Calculations on the Sc_Ga-Fe_Ga complex in wurtzite GaN (space group P6_3mc) (charge 0, spin 5/2, about C1 symmetry, nucleus: Ga with 4 N at 1.93 to 1.96 Å, 3.21 Å from the atom with the most spin) with HSE06 (remark: the isotropic part lacks core polarization) yield a principal ⁶⁹Ga hyperfine value (smallest in size) of 5.86 MHz, a principal ⁶⁹Ga hyperfine value (middle in size) of 6.57 MHz and a principal ⁶⁹Ga hyperfine value (largest in size) of 9.50 MHz. With HSE06, we obtain for the Li_i-Ca_Ga complex in monoclinic Ga2O3 (charge +1, spin 1/2, on the Ga site with 6 O at a mean 2.00 Å, about C1 symmetry, nucleus: Ga with 6 O at 1.94 to 2.07 Å, 4.39 Å from the atom with the most spin) (remark: the isotropic part lacks core polarization) a principal ⁶⁹Ga hyperfine value (smallest in size) of -7.84 MHz, a principal ⁶⁹Ga hyperfine value (middle in size) of -10.1 MHz and a principal ⁶⁹Ga hyperfine value (largest in size) of -10.3 MHz.